1. substitutional aluminum at the Hf site in the 180° polarization domain wall lying on (010) in Pca2_1 Hf0.5Zr0.5O2, tetragonal pattern kept, polar layers in register, cations ordered in planes alternating along c, -1% biaxial strain across the polar axis, charge -1, defect at (0, 0, 0) of the non-polar parent cell, one defect per 53 Å² of wall, wall moving with O staying in its cation tetrahedron: LDA on r2SCAN+rVV10 geometries (remark: not checked against measurements; may be far too low, as this method favours a form midway through the step) total barrier to moving the same area of domain wall with no defect present 0.025 eV